Relaxed structures from a DFT study of interstitial Si near the interface of HfO2/SiO2 on Si(001)

They can include metastable forms and reference structures, such as a clean host or a free molecule. Learned potentials proposed many of the starting structures, and made any amorphous part.

A periodic cell (H4Hf33O130Si123), relaxed in r2SCAN:
290
Lattice="10.8885 0 0 0 10.8885 0 1.0762 -0.3654 37.9438" pbc="T T T"
O 2.836 2.745 0.144
O 8.3 8.116 0.221
Si 4.009 3.877 0.293
Si 9.436 9.278 0.296
Si 1.57 1.752 0.419
Si 1.985 7.061 0.378
Si 4.088 9.398 0.415
Si 7.177 6.978 0.516
Si 7.487 1.81 0.564
Si 9.162 3.589 0.602
Si 2.81 0.065 1.606
Si 0.228 8.158 1.551
Si 8.459 0.037 1.724
Si 5.656 2.797 1.651
Si 3.007 5.479 1.727
Si 8.294 5.391 1.804
Si 5.613 8.21 1.75
Si 0.082 2.779 1.856
Si 4.256 1.388 2.97
Si 9.773 6.8 3.001
Si 1.52 9.542 2.998
Si 1.544 4.169 3.072
Si 4.327 6.814 3.132
Si 7.016 9.584 3.053
Si 9.769 1.306 3.196
Si 6.913 4.109 3.162
Si 5.613 0.039 4.383
Si 2.916 2.748 4.371
Si 8.336 2.714 4.443
Si 0.202 5.498 4.444
Si 2.9 8.201 4.387
Si 8.392 8.175 4.367
Si 0.246 -0.042 4.49
Si 5.633 5.476 4.534
Si 1.598 1.38 5.785
Si 6.97 1.368 5.782
Si 4.24 4.087 5.798
Si 9.724 4.098 5.776
Si 7.049 6.844 5.802
Si 1.56 6.853 5.781
Si 9.727 9.505 5.791
Si 4.276 9.551 5.763
Si 8.355 0.002 7.11
Si 0.207 2.734 7.129
Si 5.627 2.737 7.133
Si 2.903 5.48 7.131
Si 5.655 8.198 7.135
Si 2.943 0.026 7.156
Si 8.385 5.457 7.16
Si 11.087 8.166 7.159
Si 4.311 1.382 8.519
Si 9.711 1.365 8.472
Si 1.558 4.121 8.487
Si 6.991 4.087 8.491
Si 4.292 6.813 8.489
Si 9.741 6.811 8.532
Si 1.566 9.533 8.493
Si 7.026 9.549 8.501
Si 11.052 -0.02 9.822
Si 8.34 2.712 9.843
Si 2.954 2.79 9.829
Si 5.695 0.029 9.863
Si 11.095 5.447 9.88
Si 5.648 5.45 9.858
Si 2.95 8.186 9.85
Si 8.367 8.177 9.874
Si 1.561 1.382 11.059
Si 9.675 4.089 11.186
Si 1.585 6.826 11.21
Si 6.995 6.813 11.223
Si 4.361 9.535 11.191
Si 7.027 1.362 11.284
Si 4.32 4.105 11.266
Si 9.705 9.536 11.262
Si 2.977 0.095 12.383
Si 11.049 2.652 12.409
Si 2.967 5.516 12.59
Si 8.342 5.46 12.585
Si 5.691 8.18 12.629
Si 11.112 8.175 12.575
Si 8.33 -0.04 12.69
Si 5.683 2.733 12.657
Si 1.518 4.04 13.671
Si 1.686 9.611 13.72
Si 4.285 1.313 13.924
Si 9.791 1.319 13.916
Si 9.744 6.814 13.94
Si 7.022 4.11 14.044
Si 4.27 6.901 14.036
Si 7.013 9.482 14.158
Si 2.62 2.533 15.027
Si 0.579 0.187 15.138
Si 10.946 5.166 15.065
Si 8.739 2.945 15.2
Si 3.3 8.758 15.178
Si 5.099 10.399 15.232
Si 5.863 5.761 15.324
Si 8.256 7.848 15.47
O 1.572 1.406 15.597
O 9.858 4.065 15.679
O 7.071 6.77 15.764
H 0.867 5.78 16.141
O 3.039 3.423 16.326
O 8.2 2.156 16.531
O 11.213 10.223 16.522
H 5.358 -0.065 16.639
O 2.501 8.604 16.632
O 5.144 5.423 16.747
O 8.92 8.085 16.968
Si 1.308 9.328 17.475
Si 2.611 3.399 17.885
O 6.499 3.536 17.879
Si 7.885 2.709 18.022
O 10.064 5.896 17.966
O 1.096 3.985 18.087
Si 5.339 4.634 18.134
Si 9.831 7.483 18.179
O 11.266 8.219 18.187
O 2.699 1.869 18.368
O 9.251 3.471 18.485
O 3.85 4.172 18.614
Si 10.523 4.486 18.635
O 1.995 10.235 18.617
O 7.516 1.549 19.055
O 5.955 5.528 19.337
Si 2.137 0.761 19.376
O 9.122 7.699 19.647
O 0.657 1.297 19.818
O 6.774 10.081 19.925
O 10.701 4.719 20.221
Si 7.637 0.524 20.287
O 9.245 0.218 20.416
O 3.079 0.617 20.67
Si 6.346 5.112 20.855
Si 10.523 0.984 21.005
O 7.803 4.466 21.101
O 4.158 8.149 21.07
Si 9.247 7.908 21.248
Hf 6.009 8.779 21.169
O 5.25 4.049 21.44
O 3.247 5.7 21.471
O 6.321 6.565 21.601
O 7.198 1.115 21.719
Hf 9.681 4.403 21.802
O 10.317 8.927 21.763
O 10.116 2.338 21.886
O 1.694 7.754 21.864
Si 3.196 7.234 21.986
O 7.852 8.407 21.962
O 2.76 3.147 22.102
Si 3.827 4.352 22.118
O 9.403 6.511 22.119
O 11.285 0.246 22.245
Hf 3.103 1.063 22.582
O 5.601 10.011 22.648
Hf 0.948 9.162 22.979
O 11.222 4.722 23.125
O 2.815 9.984 23.169
Hf 7.516 6.668 23.328
O 4.795 1.672 23.499
Hf 6.789 0.686 23.619
O 3.636 7.299 23.601
O 1.618 1.75 23.755
O 3.779 4.596 23.777
O 6.393 5.016 23.783
Hf 10.443 1.524 23.889
O 8.495 2.127 24
O 8.785 5.04 24.031
Hf 1.826 3.775 24.149
O 5.979 7.641 24.205
Hf 4.499 9.257 24.28
O 0.715 7.853 24.536
Hf 10.482 6.108 24.56
O 8.806 7.924 24.608
Si 8.824 9.689 24.6
O 10.464 10.421 24.653
Hf 4.974 5.934 24.93
Hf 7.441 3.661 25.011
O 6.185 10.141 25.149
O 10.995 2.973 25.225
O 3.743 0.188 25.286
O 6.517 1.796 25.366
O 1.337 5.451 25.356
Hf 4.483 2.15 25.604
O 2.684 3.031 25.873
O 5.514 4.059 25.944
O 3.478 8.586 25.925
Hf 2 7.228 26.165
O 6.797 6.277 26.257
O 8.775 9.697 26.301
O 3.656 6.018 26.468
O 9.889 6.175 26.454
O 1.498 0.737 26.932
O 7.964 3.761 26.902
Hf 8.351 7.574 26.872
O 1.232 9.062 27.019
Hf 3.126 10.283 27.04
Hf 10.625 10.496 26.963
O 9.944 1.478 27.063
Hf 6.296 10.583 27.097
Hf 0.948 2.685 27.158
O 4.679 1.181 27.403
O 6.932 8.791 27.774
Hf 6.518 4.962 27.86
O 7.225 1.194 28.2
O 10.384 3.942 28.163
O 1.811 6.798 28.156
O 9.946 7.911 28.179
O 2.238 3.755 28.332
Hf 8.828 2.505 28.379
O 4.888 3.848 28.534
Hf 3.405 5.425 28.516
O 8.093 6.124 28.506
O 5.199 6.482 28.748
Hf 10.02 5.84 28.815
O 10.528 10.339 28.937
Hf 11.677 8.501 29.121
O 2.66 9.736 29.081
Hf 5.571 2.008 29.193
Hf 5.673 8.387 29.333
O 0.86 1.878 29.388
O 7.272 3.528 29.404
O 5.437 -0.286 29.61
O 3.715 1.584 29.94
Hf 2.292 2.981 30.233
O 11.074 6.9 30.232
O 9.218 1.923 30.294
O 2.879 5.125 30.389
O 7.255 8.159 30.405
Hf 3.667 10.469 30.591
Hf 10.829 0.526 30.664
O 9.511 4.707 30.748
O 4.442 8.581 30.955
O 11.582 9.388 30.989
O 5.793 2.623 31.255
Hf 7.866 3.293 31.411
O 1.884 0.894 31.628
O 1 3.74 31.673
Si 7.612 8.429 31.943
Si 10.521 4.54 31.993
O 3.42 3.407 32.124
O 7.053 4.996 32.108
O 9.074 7.869 32.247
Hf 11.055 7.876 32.232
O 2.345 7.252 32.262
O 7.408 9.997 32.272
O 9.813 0.202 32.357
Si 4.774 2.651 32.527
Hf 2.459 5.227 32.476
O 7.702 1.753 32.64
O 11.165 5.829 32.711
O 3.147 9.875 32.723
O 4.216 1.138 32.847
O 6.428 7.647 32.836
Si 8.31 0.295 32.935
Si 2.69 0.51 33.014
O 4.672 5.972 32.95
Hf 4.01 7.988 32.973
O 9.69 3.608 33.071
Si 6.322 5.983 33.126
O 5.385 3.344 33.871
O 11.128 8.763 33.995
O 1.881 0.815 34.338
O 2.396 5.234 34.437
O 7.118 5.862 34.548
O 8.132 0.082 34.551
Si 9.914 3.452 34.735
O 3.365 7.654 34.837
O 11.444 2.908 35.077
O 8.727 2.514 35.262
O 3.426 2.583 35.345
O 9.568 4.922 35.295
O 9.208 7.478 35.289
Si 5.052 2.839 35.399
Si 10.701 8.156 35.416
Si 1.899 1.996 35.459
Si 8.424 6.074 35.502
Si 2.4 6.484 35.459
Si 7.733 1.26 35.578
O 6.125 1.604 35.565
O 11.778 7.001 35.765
O 5.387 3.851 36.634
O 10.762 9.246 36.647
O 1.816 1.302 36.922
O 2.835 5.905 36.918
O 7.818 5.999 37.008
O 8.108 0.791 37.069
H 5.818 9.598 37.148
H 10.726 3.655 37.22
O 4.082 7.896 37.887

A periodic cell (H4Hf33O130Si123), relaxed in r2SCAN:
290
Lattice="10.8885 0 0 0 10.8885 0 1.0762 -0.3654 37.9438" pbc="T T T"
O 2.839 2.751 0.155
O 8.308 8.125 0.212
Si 4.017 3.878 0.293
Si 9.443 9.289 0.276
Si 1.574 1.757 0.429
Si 1.994 7.074 0.377
Si 4.098 9.411 0.409
Si 7.182 6.99 0.503
Si 7.497 1.814 0.561
Si 9.171 3.596 0.599
Si 0.234 8.171 1.541
Si 2.819 0.072 1.605
Si 5.666 2.802 1.648
Si 8.473 0.044 1.717
Si 3.018 5.488 1.721
Si 5.623 8.222 1.744
Si 8.299 5.402 1.792
Si 0.088 2.791 1.86
Si 4.266 1.396 2.967
Si 9.779 6.811 2.989
Si 1.527 9.551 2.991
Si 7.027 9.594 3.045
Si 1.554 4.181 3.068
Si 4.338 6.825 3.124
Si 9.777 1.314 3.192
Si 6.922 4.12 3.153
Si 5.624 0.048 4.377
Si 8.345 2.725 4.434
Si 2.925 2.758 4.365
Si 0.21 5.511 4.434
Si 2.909 8.21 4.377
Si 8.401 8.185 4.359
Si 0.257 -0.032 4.483
Si 5.644 5.487 4.524
Si 1.607 1.389 5.776
Si 6.98 1.38 5.772
Si 4.25 4.099 5.788
Si 9.732 4.108 5.764
Si 1.569 6.865 5.771
Si 7.058 6.853 5.793
Si 9.737 9.515 5.782
Si 4.284 9.559 5.753
Si 2.952 0.034 7.145
Si 8.366 0.015 7.098
Si 0.215 2.744 7.118
Si 5.636 2.748 7.122
Si 2.914 5.492 7.119
Si 8.394 5.466 7.149
Si 0.209 8.178 7.148
Si 5.663 8.207 7.123
Si 4.32 1.392 8.504
Si 9.72 1.377 8.462
Si 1.568 4.131 8.47
Si 7 4.098 8.48
Si 4.3 6.824 8.48
Si 9.751 6.822 8.517
Si 1.575 9.543 8.485
Si 7.036 9.56 8.484
Si 5.705 0.038 9.845
Si 11.061 -0.009 9.813
Si 8.348 2.723 9.834
Si 2.964 2.8 9.809
Si 5.657 5.461 9.847
Si 2.957 8.196 9.843
Si 11.107 5.458 9.861
Si 8.377 8.19 9.855
Si 1.573 1.397 11.042
Si 4.327 4.112 11.249
Si 9.688 4.105 11.168
Si 1.59 6.832 11.198
Si 7.007 6.829 11.205
Si 4.374 9.549 11.177
Si 9.711 9.545 11.249
Si 7.032 1.368 11.269
Si 2.992 0.113 12.364
Si 11.061 2.668 12.389
Si 5.687 2.74 12.639
Si 2.973 5.519 12.575
Si 8.363 5.484 12.565
Si 5.704 8.192 12.613
Si 11.114 8.182 12.561
Si 8.333 -0.034 12.677
Si 1.523 4.049 13.665
Si 1.699 9.619 13.684
Si 4.289 1.327 13.919
Si 9.8 1.331 13.886
Si 9.749 6.834 13.946
Si 7.043 4.123 14
Si 4.284 6.904 14.009
Si 7.018 9.49 14.154
Si 2.611 2.531 15.023
Si 0.578 0.184 15.098
Si 10.954 5.181 15.06
Si 3.304 8.756 15.143
Si 8.752 2.964 15.163
Si 5.097 10.403 15.219
Si 5.882 5.755 15.282
Si 8.251 7.859 15.486
O 1.571 1.392 15.587
O 9.864 4.078 15.668
O 7.066 6.773 15.766
H 0.867 5.788 16.146
O 3.004 3.419 16.331
O 8.195 2.173 16.484
O 11.19 10.194 16.463
H 5.348 -0.069 16.629
O 2.487 8.577 16.585
O 5.155 5.344 16.681
O 8.888 8.103 16.998
Si 1.294 9.313 17.416
Si 2.57 3.412 17.887
O 6.434 3.427 17.898
Si 7.871 2.676 17.985
O 10.02 5.912 17.972
O 1.053 3.995 18.083
Si 5.32 4.584 18.083
Si 9.819 7.502 18.197
O 11.266 8.214 18.159
O 2.667 1.894 18.397
O 9.198 3.489 18.478
O 1.996 10.239 18.531
O 3.817 4.202 18.593
Si 10.479 4.499 18.634
O 7.577 1.449 18.964
O 5.988 5.506 19.24
Si 2.085 0.74 19.34
O 9.171 7.747 19.691
O 0.582 1.243 19.752
O 6.71 10.093 20.011
O 10.669 4.738 20.214
Si 7.6 0.543 20.287
O 9.187 0.21 20.533
O 3.014 0.539 20.638
Si 6.328 5.13 20.776
Si 10.504 0.999 21.006
O 7.786 4.559 21.163
Si 9.271 7.949 21.299
Hf 6.002 8.764 21.265
O 5.216 4.095 21.363
O 6.25 6.589 21.49
O 7.097 1.278 21.635
O 3.237 5.789 21.603
Hf 9.7 4.403 21.83
O 4.142 8.285 21.829
O 10.106 2.366 21.853
O 10.277 9.005 21.864
O 2.766 3.162 21.963
O 7.827 8.384 21.972
Si 3.813 4.36 22.099
O 1.596 7.809 22.099
O 11.373 0.321 22.21
O 9.421 6.54 22.152
Si 3.036 7.215 22.33
Hf 3.011 1.114 22.52
O 5.708 10.073 22.721
O 11.235 4.747 23.132
Hf 7.477 6.514 23.225
Hf 0.826 9.315 23.168
O 2.772 10.096 23.398
Hf 6.761 0.787 23.518
O 4.693 1.648 23.52
O 1.633 1.877 23.735
O 3.797 4.523 23.769
O 6.383 4.907 23.804
Hf 10.486 1.568 23.938
O 8.473 2.116 23.966
O 8.785 4.962 23.97
O 3.323 7.169 23.986
O 5.827 7.488 24.015
Hf 1.824 3.846 24.216
Hf 4.489 9.135 24.187
Hf 10.427 6.115 24.599
O 8.463 7.771 24.628
Si 8.258 9.513 24.648
O 10.896 -0.205 24.724
O 11.441 7.9 24.655
Hf 7.474 3.607 25.033
Hf 4.981 5.851 25.002
O 6.622 9.799 25.092
O 10.998 3.01 25.277
O 6.523 1.693 25.371
O 1.284 5.485 25.398
O 4.383 -0.021 25.475
Hf 4.491 2.174 25.631
O 2.693 3.036 25.896
O 5.518 3.956 25.956
O 3.647 8.581 26.003
Hf 2.093 7.26 26.085
O 8.963 9.551 26.191
O 6.682 6.259 26.311
O 9.726 6.085 26.426
O 3.654 5.913 26.489
Hf 10.722 10.475 26.81
O 1.637 0.746 26.926
O 7.944 3.746 26.926
Hf 8.315 7.545 26.918
Hf 6.191 -0.241 26.971
O 1.325 9.052 26.992
O 9.992 1.44 27.07
Hf 3.197 10.258 27.116
Hf 0.972 2.661 27.214
O 4.612 1.27 27.468
O 6.931 8.895 27.714
Hf 6.498 4.955 27.93
O 7.178 1.157 28.143
O 1.89 6.846 28.113
O 10.355 3.907 28.19
O 9.97 7.814 28.158
Hf 8.812 2.435 28.354
O 2.223 3.79 28.356
O 4.886 3.88 28.605
Hf 3.405 5.467 28.555
O 8.05 6.12 28.567
O 5.188 6.542 28.764
Hf 9.983 5.791 28.863
O 10.597 10.296 28.857
Hf 11.691 8.47 29.073
O 2.715 9.718 29.087
Hf 5.563 1.981 29.24
Hf 5.653 8.486 29.287
O 0.883 1.865 29.377
O 7.278 3.475 29.418
O 5.435 -0.199 29.73
O 3.694 1.607 29.985
Hf 2.287 3.002 30.249
O 11.105 6.856 30.21
O 9.219 1.87 30.26
O 7.257 8.254 30.344
O 2.86 5.134 30.42
Hf 10.835 0.475 30.598
Hf 3.648 10.488 30.64
O 9.51 4.686 30.773
O 11.614 9.353 30.948
O 4.457 8.606 30.964
O 5.801 2.598 31.29
Hf 7.876 3.261 31.416
O 1.863 0.864 31.641
O 0.997 3.727 31.701
Si 7.616 8.43 31.895
Si 10.524 4.532 32.02
O 3.422 3.409 32.138
O 7.054 4.96 32.103
O 9.079 7.85 32.173
Hf 11.061 7.867 32.202
O 9.826 0.143 32.306
O 2.351 7.245 32.267
O 7.407 9.975 32.315
Si 4.764 2.634 32.543
Hf 2.462 5.224 32.496
O 7.743 1.727 32.644
O 11.164 5.829 32.722
O 6.442 7.616 32.773
O 3.13 9.861 32.755
Si 8.345 0.265 32.933
O 4.186 1.128 32.86
Si 2.659 0.494 33.034
O 4.678 5.959 32.955
Hf 4.023 7.981 32.956
O 9.691 3.603 33.095
Si 6.33 5.969 33.105
O 5.387 3.323 33.882
O 11.12 8.759 33.966
O 1.857 0.81 34.358
O 2.398 5.231 34.457
O 7.128 5.866 34.53
O 8.192 0.082 34.558
Si 9.917 3.456 34.755
O 3.385 7.653 34.833
O 11.447 2.914 35.099
O 8.726 2.525 35.286
O 9.574 4.929 35.31
O 9.212 7.483 35.275
O 3.433 2.562 35.359
Si 5.061 2.814 35.406
Si 10.705 8.164 35.396
Si 1.897 1.994 35.474
Si 8.427 6.082 35.492
Si 2.412 6.496 35.459
Si 7.753 1.251 35.578
O 6.139 1.581 35.564
O 11.79 7.021 35.759
O 5.401 3.834 36.635
O 10.762 9.257 36.628
O 1.814 1.302 36.939
O 2.839 5.917 36.922
O 7.812 6.019 36.996
O 8.118 0.782 37.074
H 5.826 9.611 37.142
H 10.743 3.663 37.222
O 4.093 7.907 37.888

A periodic cell (H4Hf33O130Si123), relaxed in r2SCAN:
290
Lattice="10.8885 0 0 0 10.8885 0 1.0762 -0.3654 37.9438" pbc="T T T"
O 2.867 2.73 0.138
O 8.325 8.115 0.185
Si 4.042 3.86 0.287
Si 9.466 9.273 0.255
Si 1.603 1.738 0.42
Si 2.008 7.048 0.365
Si 4.109 9.386 0.408
Si 7.206 6.975 0.491
Si 7.515 1.804 0.572
Si 9.189 3.579 0.603
Si 0.247 8.148 1.531
Si 2.833 0.05 1.606
Si 8.488 0.02 1.708
Si 5.679 2.784 1.654
Si 3.031 5.465 1.714
Si 5.637 8.196 1.736
Si 8.313 5.386 1.79
Si 0.108 2.765 1.853
Si 4.277 1.375 2.97
Si 9.79 6.794 2.988
Si 1.535 9.528 2.99
Si 7.039 9.572 3.04
Si 1.567 4.158 3.067
Si 4.347 6.803 3.121
Si 9.79 1.292 3.189
Si 6.933 4.105 3.156
Si 5.633 0.023 4.377
Si 2.932 2.734 4.37
Si 8.353 2.702 4.435
Si 0.217 5.487 4.434
Si 2.916 8.185 4.379
Si 8.407 8.162 4.361
Si 5.647 5.464 4.529
Si 0.261 10.831 4.487
Si 1.61 1.365 5.782
Si 6.985 1.357 5.776
Si 4.255 4.075 5.796
Si 9.738 4.085 5.769
Si 1.572 6.84 5.776
Si 7.062 6.832 5.798
Si 4.289 9.537 5.757
Si 9.738 9.491 5.789
Si 8.363 -0.013 7.107
Si 0.216 2.719 7.126
Si 5.639 2.721 7.132
Si 2.91 5.462 7.129
Si 5.663 8.183 7.131
Si 2.953 0.009 7.153
Si 8.394 5.441 7.156
Si 0.207 8.15 7.157
Si 9.719 1.348 8.469
Si 4.316 1.369 8.518
Si 1.563 4.103 8.488
Si 7.002 4.072 8.492
Si 4.296 6.798 8.485
Si 9.746 6.795 8.531
Si 1.572 9.518 8.492
Si 7.028 9.537 8.5
Si 11.057 -0.035 9.824
Si 8.348 2.691 9.845
Si 2.955 2.771 9.833
Si 2.95 8.166 9.85
Si 5.692 0.013 9.866
Si 5.648 5.432 9.855
Si 11.095 5.427 9.882
Si 8.368 8.163 9.872
Si 1.564 1.363 11.07
Si 9.684 4.061 11.194
Si 1.585 6.804 11.212
Si 6.989 6.8 11.216
Si 4.35 9.521 11.194
Si 7.026 1.345 11.284
Si 4.318 4.09 11.269
Si 9.707 9.521 11.261
Si 2.962 0.066 12.406
Si 11.064 2.634 12.433
Si 8.331 5.435 12.568
Si 2.963 5.497 12.601
Si 5.676 8.164 12.623
Si 11.109 8.155 12.573
Si 8.329 -0.057 12.689
Si 5.675 2.712 12.658
Si 1.535 4.019 13.711
Si 1.664 9.585 13.753
Si 4.279 1.291 13.933
Si 9.787 1.298 13.925
Si 9.731 6.784 13.914
Si 7.003 4.105 14.036
Si 4.25 6.903 14.041
Si 6.999 9.462 14.143
Si 2.623 2.492 15.073
Si 10.941 5.161 15.067
Si 0.553 0.155 15.178
Si 8.729 2.947 15.174
Si 3.28 8.754 15.225
Si 5.097 10.379 15.241
Si 5.831 5.752 15.321
Si 8.235 7.816 15.427
O 1.561 1.368 15.606
O 9.85 4.057 15.668
O 7.05 6.747 15.765
H 0.854 5.789 16.141
O 3.046 3.284 16.426
O 8.176 2.166 16.499
H 5.376 -0.077 16.641
O 11.213 10.231 16.588
O 5.067 5.431 16.729
O 2.502 8.631 16.694
O 8.939 8.076 16.892
Si 1.293 9.328 17.553
O 6.475 3.587 17.819
O 10.037 5.864 17.921
Si 7.832 2.718 17.98
Si 2.573 3.332 17.975
O 1.051 3.932 18.095
Si 5.285 4.641 18.116
Si 9.791 7.454 18.135
O 11.23 8.193 18.203
O 9.199 3.447 18.503
O 2.643 1.854 18.602
O 3.814 4.165 18.641
Si 10.481 4.468 18.635
O 1.977 10.207 18.728
O 7.356 1.522 18.926
O 5.905 5.541 19.312
O 8.96 7.646 19.536
Si 2.056 0.708 19.568
O 11.434 1.181 19.942
O 6.584 10.096 19.926
Si 7.459 0.56 20.205
O 10.677 4.758 20.206
O 9.054 0.262 20.359
Si 6.331 5.178 20.832
O 2.912 0.57 20.926
Si 10.305 0.987 21.051
O 7.797 4.574 21.117
Si 9.226 7.971 21.108
Hf 5.967 8.798 21.254
O 10.464 8.911 21.291
O 5.268 4.109 21.471
O 6.284 6.648 21.532
O 7.042 1.248 21.596
O 3.289 5.747 21.683
O 10.003 2.421 21.838
Hf 9.685 4.48 21.824
O 4.097 8.261 21.89
O 7.856 8.525 21.888
O 9.354 6.611 22.056
O 2.815 3.158 22.232
Si 3.887 4.351 22.244
O 1.499 7.583 22.164
O 10.805 0.226 22.403
Si 2.996 7.171 22.371
O 5.533 10.202 22.589
Hf 3.038 1.044 22.854
Hf 11.469 9.151 23.016
O 11.229 4.787 23.183
Hf 7.575 6.674 23.28
O 2.497 9.942 23.262
Hf 6.726 0.861 23.503
O 4.866 1.892 23.596
O 1.422 1.847 23.678
O 8.3 2.376 23.836
O 6.427 5.078 23.819
Hf 10.255 1.671 23.92
O 3.827 4.594 23.901
O 8.824 4.987 23.971
O 3.337 7.205 24.045
O 5.884 7.661 24.06
Hf 4.387 9.21 24.062
Hf 1.807 3.827 24.195
Si 9.05 9.988 24.244
O 11.443 7.824 24.663
O 10.605 -0.142 24.847
Hf 10.421 6.049 24.777
O 8.667 7.399 24.845
O 3.523 0.393 25.034
Hf 7.461 3.75 25.038
Hf 5.022 5.981 24.998
O 5.967 10.249 24.977
O 10.924 3.097 25.321
O 6.649 1.738 25.527
O 1.373 5.484 25.476
Hf 4.546 2.213 25.622
O 2.685 2.956 25.887
O 5.539 4.04 25.971
Hf 2.14 7.351 25.997
O 3.703 8.791 26.003
O 8.579 9.82 26.042
O 6.666 6.286 26.367
O 3.731 6.064 26.518
Hf 6.776 -0.115 26.686
O 9.872 6.107 26.725
Hf 8.273 7.618 26.804
O 1.308 9.16 26.854
Hf 10.493 10.371 26.927
Hf 3.01 10.506 26.857
O 1.395 0.76 26.952
O 7.982 3.822 26.965
O 9.845 1.413 27.101
Hf 0.918 2.7 27.168
O 4.738 0.894 27.281
O 6.678 8.932 27.594
O 9.925 8.401 27.811
Hf 6.486 4.951 27.944
O 1.899 6.939 28.068
O 7.236 1.154 28.228
O 10.375 3.891 28.236
O 2.225 3.833 28.293
Hf 8.833 2.504 28.398
O 4.879 3.734 28.542
Hf 3.358 5.524 28.485
O 8.04 6.244 28.57
Hf 9.935 5.775 28.785
O 5.203 6.472 28.841
O 2.783 9.706 28.851
Hf 0.852 8.571 28.965
O 10.676 10.432 28.974
Hf 5.569 1.901 29.22
O 0.919 1.938 29.398
O 7.284 3.509 29.442
Hf 5.774 8.412 29.376
O 5.374 10.525 29.657
O 3.695 1.519 29.874
O 10.942 7.035 30.022
Hf 2.371 3.031 30.182
O 9.269 1.915 30.31
O 2.833 5.18 30.368
O 7.356 8.234 30.392
Hf 3.557 10.37 30.521
Hf 10.919 0.572 30.655
O 9.556 4.671 30.748
O 4.421 8.513 30.902
O 0.997 9.375 30.896
O 5.861 2.483 31.255
Hf 7.926 3.252 31.42
O 1.958 0.876 31.637
O 1.076 3.693 31.686
O 3.546 3.438 32.026
Si 10.596 4.512 31.97
Si 7.703 8.43 31.956
O 7.071 4.948 32.078
Hf 11.165 7.911 32.141
O 9.171 7.88 32.205
O 9.882 0.104 32.316
O 2.4 7.249 32.261
O 7.453 9.977 32.331
Si 4.838 2.628 32.523
Hf 2.537 5.221 32.459
O 11.245 5.856 32.571
O 7.815 1.728 32.668
O 3.23 9.866 32.727
O 6.501 7.609 32.779
O 4.252 1.166 32.928
O 4.72 5.964 32.941
Si 8.404 0.261 32.951
Si 2.757 0.497 33.024
Hf 4.066 7.984 32.963
O 9.768 3.62 33.079
Si 6.371 5.953 33.099
O 5.436 3.352 33.857
O 11.189 8.738 33.93
O 1.92 0.79 34.337
O 2.415 5.219 34.417
O 7.181 5.842 34.512
O 8.254 0.073 34.572
Si 9.982 3.455 34.743
O 3.415 7.629 34.818
O 11.505 2.9 35.08
O 9.249 7.48 35.236
O 8.787 2.525 35.266
O 3.479 2.567 35.337
O 9.636 4.931 35.291
Si 5.107 2.821 35.383
Si 2.434 6.47 35.44
Si 10.744 8.154 35.362
O 6.191 1.592 35.522
Si 1.952 1.974 35.457
Si 8.478 6.073 35.476
Si 7.803 1.26 35.571
O 11.816 7.002 35.728
O 5.437 3.823 36.628
O 10.795 9.238 36.601
O 1.86 1.281 36.917
O 2.86 5.893 36.901
O 7.855 6.006 36.974
O 8.142 0.798 37.07
H 5.834 9.592 37.141
H 10.749 3.635 37.216
O 4.104 7.884 37.874
